Calculated properties

PBE0-D3(BJ)/SMD//B3LYP-D4 predicts that the reaction HCl + Sc(OH)2(OScCl2(H2O))(H2O) → ScCl3(H2O) + Sc(OH)3(H2O) in water (1 molar in pure water, molecules treated as undissociated, explicit solvent omitted) (remark: checked against only a few measurements) has a Gibbs energy of reaction at 25 °C of -4.1 kJ/mol. ωB97M-V/C-PCM//B3LYP-D4 predicts that the aqueous-phase reaction of SiF2(CH3)(OSiH3) with H3PO4 to form SiF2(CH3)(OP(O)(OH)2) and SiH3(OH) (1 molar in pure water, molecules treated as undissociated, explicit solvent omitted) (remark: checked against only a few measurements) has a Gibbs energy of reaction at 25 °C of 19.8 kJ/mol. DLPNO-CCSD(T)/CBS//B3LYP-D4 plus ωB97M-V/SMD solvation gives the aqueous reaction CH3C(O)OOH + SiH3(CH3) → CH3COOH + SiH2(OH)(CH3) (undissociated molecules at 1 mol/L in pure water, no explicit solvent) (remark: checked against only a few measurements) a Gibbs energy of reaction at 25 °C of -435.5 kJ/mol. ωB97M-V/C-PCM//B3LYP-D4 gives the aqueous reaction S(O)2(OH)(OOH) + GeH(SiH3)3 → H2SO4 + GeH(SiH3)2(OSiH3) (undissociated molecules at 1 mol/L in pure water, no explicit solvent) (remark: checked against only a few measurements) a Gibbs energy of reaction at 25 °C of -430.7 kJ/mol. PBE0-D3(BJ)/SMD//B3LYP-D4 predicts that the aqueous reaction HF + SiF3(C(SiH3)3) → SiF4 + SiH3(CH(SiH3)2) (1 molar in pure water, molecules treated as undissociated, explicit solvent omitted) (remark: checked against only a few measurements; the continuum hydrates HF too weakly) has a Gibbs energy of reaction at 25 °C of -88.4 kJ/mol. r2SCAN-D4/SMD//B3LYP-D4 predicts that the reaction H2O + Ga(OH)2(NHGaCl2(H2O))(H2O) → Ga(OH)2(NH2)(H2O) + GaCl2(OH)(H2O) in water (1 molar in pure water, molecules treated as undissociated, explicit solvent omitted) (remark: checked against only a few measurements) has a Gibbs energy of reaction at 25 °C of -0.3 kJ/mol. PBE0-D3(BJ)/SMD//B3LYP-D4 gives the conversion of SiHF(SiH3)2 and NH2OH to SiF(ONH2)(SiH3)2 and H2 in an aqueous medium (1 molar in pure water, molecules treated as undissociated, explicit solvent omitted) (remark: checked against only a few measurements) a Gibbs energy of reaction at 25 °C of -56.1 kJ/mol. ωB97M-V/C-PCM//B3LYP-D4 gives the aqueous reaction H2O + Si(OH)(GeH3)2(SiH3) → Si(OH)2(GeH3)(SiH3) + GeH4 (undissociated molecules at 1 mol/L in pure water, no explicit solvent) (remark: checked against only a few measurements) a Gibbs energy of reaction at 25 °C of -89.2 kJ/mol. LC-ωPBE-D3(BJ)/SMD//B3LYP-D4 predicts that the conversion of HF and Cd(OH)(TeH)(H2O)2 to CdF(OH)(H2O)2 and TeH2 in an aqueous medium (1 molar in pure water, molecules treated as undissociated, explicit solvent omitted) (remark: checked against only a few measurements; the continuum hydrates HF too weakly) has a Gibbs energy of reaction at 25 °C of 51.8 kJ/mol. ωB97M-V/SMD//B3LYP-D4 gives H2O2 + Si(OH)3(NHSi(OH)3) → Si(OH)3(NH2) + Si(OH)3(OOH) (in water) (1 molar in pure water, molecules treated as undissociated, explicit solvent omitted) (remark: checked against only a few measurements) a Gibbs energy of reaction at 25 °C of -17.6 kJ/mol and an electronic energy of reaction of -5.4 kJ/mol.